{"formula": "gaseous SiCl(OMe)2", "case": "name: chlorodimethoxosilicon", "xc": "CCSD(T)//ωB97X-D3(BJ)", "remark": "not checked against measurements", "first vertical ionization energy [eV]": 8.15, "AIE [eV]": 6.63, "electron affinity (vertical) [eV]": 1.00, "adiabatic electron affinity [eV]": 2.06, "negative-ion vertical detachment energy [eV]": 3.03}
{"formula": "gaseous HfCl3(OtBu)", "case": "name: (tert-butoxo)trichlorohafnium", "xc": "ωB97M-V//ωB97X-D3(BJ)", "remark": "not checked against measurements", "first vertical ionization energy [eV]": 10.83, "AIE [eV]": 9.94, "adiabatic electron affinity [eV]": 0.61, "negative-ion vertical detachment energy [eV]": 2.01}
{"formula": "gaseous InMe2(NSi2H6)", "case": "name: (disilylamido)dimethylindium", "xc": "B2GP-PLYP-D3(BJ)//ωB97X-D3(BJ)", "remark": "not checked against measurements", "first vertical ionization energy [eV]": 9.02, "AIE [eV]": 8.24, "adiabatic electron affinity [eV]": 0.78, "negative-ion vertical detachment energy [eV]": 1.74}
{"formula": "gaseous BMe2", "case": "name: dimethylboron", "xc": "r2SCAN-D4//ωB97X-D3(BJ)", "remark": "not checked against measurements", "first vertical ionization energy [eV]": 7.39, "adiabatic electron affinity [eV]": -0.15, "negative-ion vertical detachment energy [eV]": 0.08}
{"formula": "gaseous GeCl2(PMe3)", "case": "name: dichloro(trimethylphosphine)germanium", "xc": "ωB97M-V//ωB97X-D3(BJ)", "remark": "not checked against measurements", "first vertical ionization energy [eV]": 8.37, "AIE [eV]": 7.80, "adiabatic electron affinity [eV]": 0.60, "negative-ion vertical detachment energy [eV]": 2.22}
{"formula": "gaseous Pd(CO)2", "case": "name: dicarbonylpalladium", "xc": "CCSD(T)//ωB97X-D3(BJ)", "remark": "not checked against measurements", "first vertical ionization energy [eV]": 8.61, "AIE [eV]": 8.47, "electron affinity (vertical) [eV]": 0.24, "adiabatic electron affinity [eV]": 0.45, "negative-ion vertical detachment energy [eV]": 0.52}
{"formula": "gaseous AlOF", "case": "name: fluorooxoaluminium", "xc": "B2GP-PLYP-D3(BJ)//ωB97X-D3(BJ)", "remark": "not checked against measurements", "first vertical ionization energy [eV]": 10.61, "AIE [eV]": 10.36, "electron affinity (vertical) [eV]": 1.04, "adiabatic electron affinity [eV]": 1.54, "negative-ion vertical detachment energy [eV]": 2.20}
{"formula": "gaseous MoO2Cl2(NMe3)", "case": "name: dichlorodioxo(trimethylamine)molybdenum", "xc": "ωB97M-V//ωB97X-D3(BJ)", "remark": "not checked against measurements", "first vertical ionization energy [eV]": 10.57, "adiabatic IP (cation fragments into a weakly bound complex) [eV]": 8.24, "electron affinity (vertical) [eV]": 1.86, "adiabatic electron affinity [eV]": 2.41, "negative-ion vertical detachment energy [eV]": 2.79}
{"formula": "gaseous [LiF]2", "case": "name: lithium fluoride dimer", "xc": "ωB97M-V//ωB97X-D3(BJ)", "remark": "not checked against measurements; unsure, as CCSD(T) disagrees", "first vertical ionization energy [eV]": 12.05, "AIE [eV]": 10.35}
{"formula": "gaseous C2H5Br", "case": "name: bromoethane", "xc": "r2SCAN-D4//ωB97X-D3(BJ)", "remark": "this method's mean absolute error is over its lab check's limit", "first vertical ionization energy [eV]": 10.11}
{"formula": "gaseous Ru(NH3)", "case": "name: ammineruthenium", "xc": "PBE0-D3(BJ)//ωB97X-D3(BJ)", "remark": "not checked against measurements; a ground state's spin is unsure", "first vertical ionization energy [eV]": 5.81, "AIE [eV]": 5.67, "electron affinity (vertical) [eV]": 0.43, "adiabatic EA (anion relaxes to weakly associated fragments) [eV]": 0.62}
{"formula": "gaseous MoCl(CO)", "case": "name: carbonylchloromolybdenum", "xc": "B2GP-PLYP-D3(BJ)//ωB97X-D3(BJ)", "remark": "not checked against measurements", "first vertical ionization energy [eV]": 8.43, "AIE [eV]": 7.97, "electron affinity (vertical) [eV]": 1.04, "adiabatic electron affinity [eV]": 1.31, "negative-ion vertical detachment energy [eV]": 1.63}
{"formula": "gaseous WF5(NCO)", "case": "name: pentafluoro(isocyanato)tungsten", "xc": "ωB97M-V//ωB97X-D3(BJ)", "remark": "not checked against measurements", "first vertical ionization energy [eV]": 12.33, "AIE [eV]": 11.25, "electron affinity (vertical) [eV]": 3.00, "adiabatic electron affinity [eV]": 3.45, "negative-ion vertical detachment energy [eV]": 4.01}
{"formula": "gaseous Mo(CO)2(NO)", "case": "name: dicarbonyl(nitrosyl)molybdenum", "xc": "PBE0-D3(BJ)//ωB97X-D3(BJ)", "remark": "not checked against measurements; the double hybrid and the other functionals disagree", "first vertical ionization energy [eV]": 7.21, "adiabatic electron affinity [eV]": 1.66, "negative-ion vertical detachment energy [eV]": 2.04}
{"formula": "gaseous LiH", "case": "name: lithium hydride", "xc": "ωB97M-V//ωB97X-D3(BJ)", "remark": "not checked against measurements", "first vertical ionization energy [eV]": 8.22, "adiabatic IP (cation fragments into a weakly bound complex) [eV]": 7.78, "electron affinity (vertical) [eV]": 0.10}
{"formula": "gaseous WF4", "case": "name: tungsten tetrafluoride", "xc": "B2GP-PLYP-D3(BJ)//ωB97X-D3(BJ)", "remark": "not checked against measurements", "first vertical ionization energy [eV]": 9.90, "AIE [eV]": 8.96, "electron affinity (vertical) [eV]": 1.39, "adiabatic electron affinity [eV]": 1.99, "negative-ion vertical detachment energy [eV]": 2.47}
{"formula": "gaseous SiHClBr", "case": "name: bromochlorosilyl radical", "xc": "ωB97M-V//ωB97X-D3(BJ)", "remark": "not checked against measurements", "first vertical ionization energy [eV]": 8.69, "electron affinity (vertical) [eV]": 1.62, "adiabatic electron affinity [eV]": 2.54, "negative-ion vertical detachment energy [eV]": 3.21}
{"formula": "gaseous MoCl(CO)2", "case": "name: dicarbonylchloromolybdenum", "xc": "r2SCAN-D4//ωB97X-D3(BJ)", "remark": "not checked against measurements; a ground state's spin is unsure", "first vertical ionization energy [eV]": 8.49, "AIE [eV]": 7.91, "electron affinity (vertical) [eV]": 2.14, "adiabatic electron affinity [eV]": 2.54}
{"formula": "gaseous GeFCl2", "case": "name: dichlorofluorogermyl radical", "xc": "PBE0-D3(BJ)//ωB97X-D3(BJ)", "remark": "not checked against measurements", "first vertical ionization energy [eV]": 10.10, "AIE [eV]": 8.93, "electron affinity (vertical) [eV]": 2.83, "adiabatic electron affinity [eV]": 3.72, "negative-ion vertical detachment energy [eV]": 4.35}
{"formula": "gaseous SiH2(AsH3)", "case": "name: (arsine)dihydridosilicon", "xc": "B2GP-PLYP-D3(BJ)//ωB97X-D3(BJ)", "remark": "not checked against measurements", "first vertical ionization energy [eV]": 7.97, "ionization energy (adiabatic, cation rearranged) [eV]": 6.99}
{"formula": "gaseous SiH2Br2", "case": "name: dibromosilane", "xc": "PBE0-D3(BJ)//ωB97X-D3(BJ)", "remark": "an electronic state is unsure", "first vertical ionization energy [eV]": 10.50}
{"formula": "gaseous PH2(SMe)", "case": "name: (methanethiolato)phosphine", "xc": "ωB97M-V//ωB97X-D3(BJ)", "remark": "not checked against measurements", "first vertical ionization energy [eV]": 9.21, "AIE [eV]": 8.60}
{"formula": "gaseous GaHI", "case": "name: hydridoiodogallium", "xc": "r2SCAN-D4//ωB97X-D3(BJ)", "remark": "not checked against measurements", "first vertical ionization energy [eV]": 8.22, "AIE [eV]": 7.31, "adiabatic electron affinity [eV]": 2.05}
{"formula": "gaseous SiFI2", "case": "name: fluorodiiodosilyl radical", "xc": "CCSD(T)//ωB97X-D3(BJ)", "remark": "not checked against measurements", "first vertical ionization energy [eV]": 8.40, "electron affinity (vertical) [eV]": 2.14, "adiabatic electron affinity [eV]": 3.11, "negative-ion vertical detachment energy [eV]": 3.62}